formula, case, functional, remark, lower limit of log10 of the uptake rate on W(110) over that on Si3N4 (150 °C), upper limit of log10 of the uptake rate on W(110) over that on Si3N4 (150 °C)
"bare W(110) vs. amorphous Si3N4, NH2 and NH densities 4.3 and 4.3 nm⁻²", "initial uptake of trichloro(cyclopentadienyl)hafnium after the inhibitor bis(dimethylamino)dimethylsilane (100 Pa; a full layer wherever it stays), precursor at 10 Pa", transition-state theory on r²SCAN+rVV10 (no better than guessing on published processes), "this method missed its lab check on sticking probabilities; first steps on ideal surfaces, not a film's selectivity; one patch of a glass that a learned potential made; the limits are for a further step that takes 1 s or no time; the slab has a lower form; this approach missed its lab check on selectivity; uptake on W(110) may be too high", -15.2, -14.2